Computed values

| Formula | Theory | C-H distance in the transition state (breaking bond) [Å] | Magnitude of the transition state's imaginary frequency (rigid slab) [cm-1] | Net Bader charge on the adsorbate in the transition state [e] | Zero-point correction to the forward barrier [eV] |
|---|---|---|---|---|---|
| the reaction CH2CHCCH* → CHCHCCH* + H* on Ir(100) | rev-vdW-DF2 | 1.54 | 787 | -0.51 | -0.14 |